orthorhombic CoB (Pnma)
functional: DFT (r2SCAN)
shortest B–B distance: 1.84 Å
shortest Co–B distance: 2.06 Å

ZrI2Br (Ama2)
functional: r2SCAN+rVV10
calculated electronic band gap Eg with SOC included: 0.00 eV

trigonal VTaMnO₆ (P3̄1c)
functional: r2SCAN+U
elastic stiffness constant C11: 308 GPa
elastic stiffness constant C12: 141 GPa
elastic stiffness constant C13: 63.0 GPa
elastic stiffness constant C33: 152 GPa
elastic stiffness constant C44: 48.5 GPa
elastic stiffness constant C15: -2.9 GPa

hexagonal FeI₃O₉ (P6₃)
functional: DFT (r2SCAN)
net spin moment: 0.00 Bohr magnetons per atom

monoclinic In₅NaI₆ (C2/m)
functional: r2SCAN+rVV10
mean net atomic charge of Na from Bader analysis: 0.87 e
mean net atomic charge of In from Bader analysis: 0.63 e
mean net atomic charge of I from Bader analysis: -0.67 e

orthorhombic Ag₅Mg (Amm2)
functional: DFT (r2SCAN)
4d-projected local density of states at the Fermi level per eV per silver atom: 0.035

C16H15BrN2S2 (P-1)
functional: r2SCAN+rVV10
effective mass mn* for electrons 6° away from [111]: 1.0 m0
effective mass mn* for electrons 4° away from [11̄0]: 12 m0
effective mass mn* for electrons 25° away from [111̄]: 20 m0

monoclinic VPu₂K₃S₆ (C2/m)
functional: DFT (r2SCAN)
shortest V–S distance: 2.60 Å
shortest Pu–S distance: 2.76 Å
shortest K–S distance: 3.14 Å

monoclinic Al₂O₃ (C2/c)
functional: r2SCAN + SOC
valence-band spin splitting: 0.00 meV
valence-band spin-splitting coefficient α: 0.00 eV Å
energy separation of the spin-split conduction bands: 0.00 meV
conduction-band spin-splitting coefficient α: 0.00 eV Å

rhombohedral GaCo₈Zr₃ (R3m)
functional: DFT (r2SCAN)
E_form: -0.22 eV/atom

monoclinic BiRbClF₃ (C2/m)
functional: r2SCAN shifted to the HSE06 gap + SOC
direct absorption onset at α = 1 μm⁻¹: 4.77 eV
calculated onset energy in excess of the band gap Eg: 0.07 eV
direct absorption onset at α = 10 μm⁻¹: 4.80 eV
direct-transition absorption coefficient α(589 nm): 0.00 per μm
maximum theoretical PV efficiency for a 0.5-micrometer-thick absorber (direct absorption only): 0.0 %

orthorhombic MoUO₄ (Cmmm)
functional: r2SCAN+U
depth of the opposite-spin VBM below the overall VBM: 1.72 eV
spin splitting between the conduction band edges: 0.69 eV

Tm3Mn3Ga2Si (P-62m)
functional: DFT (r2SCAN)
density of states at the Fermi level: 0.44 per eV per atom

rhombohedral GaAg₂Ba₄ (R3̄m)
functional: DFT (r2SCAN)
elastic stiffness constant C11: 36.2 GPa
elastic stiffness constant C12: 12.8 GPa
elastic stiffness constant C13: 11.8 GPa
elastic stiffness constant C33: 35.5 GPa
elastic stiffness constant C44: 12.7 GPa
elastic stiffness constant C14: 2.7 GPa

monoclinic GaInHgCl₄ (C2/m)
functional: r2SCAN+rVV10
shortest Ga–Cl distance: 2.17 Å
shortest In–Cl distance: 2.96 Å
shortest Hg–In distance: 3.21 Å

Tl3NpF7 (Cm)
functional: DFT (r2SCAN)
Np spin moment magnitude (with SOC): 2.45 μB

trigonal Cr₂PrRbO₈ (P3̄m1)
functional: DFT (r2SCAN)
E_form: -2.35 eV/atom

tetragonal Ni₉Ti₂Sb (P4/mmm)
functional: DFT (r2SCAN)
shortest Ni–Ni distance: 2.51 Å
shortest Ti–Ni distance: 2.52 Å
shortest Ni–Sb distance: 2.56 Å

orthorhombic AuSb₂As (Pmm2)
functional: DFT (r2SCAN)
mass density: 8.92 g cm⁻³

Mg2Zn2As3 (C2/m)
functional: DFT (r2SCAN)
shortest Zn–As distance: 2.48 Å
shortest Mg–As distance: 2.67 Å

Cu2NiO4 (Fdd2)
functional: r2SCAN+U
net spin moment: 0.00 Bohr magnetons per atom

MgNb2Co3Sb3 (Cc)
functional: DFT (r2SCAN)
effective mass mn* for electrons 6° away from [101]: 1.4 m0
electron effective mass along the b axis: 1.6 m0
effective mass mn* for electrons 6° away from [101̄]: 5.1 m0

monoclinic WMg₂CuO₆ (P2₁/c)
functional: DFT (r2SCAN)
shortest Cu–O distance: 1.84 Å
shortest W–O distance: 1.89 Å
shortest Mg–O distance: 2.02 Å

triclinic Mo₅VCu₆AgO₂₄ (P1)
functional: r2SCAN+U
net spin moment: 0.05 Bohr magnetons per atom